First-principles data

rev-vdW-DF2 predicts that InGaS₃ [#36] (biaxial ε_∥ = -2.4%, (010) plane) has a volume of 22 Å³ per atom.
r2SCAN gives IrCoNi₂Al₄ [#107] a stiffness matrix element C33 of 216.3 GPa, a stiffness matrix element C44 of 138.2 GPa, a Poisson's ratio ν_H in the Hill approximation of 0.337, a longitudinal sound speed in the polycrystalline material of 5.994 km s⁻¹, a v_t (polycrystal) of 2.974 km s⁻¹ and a Debye temperature from elastic constants of 432.2 K.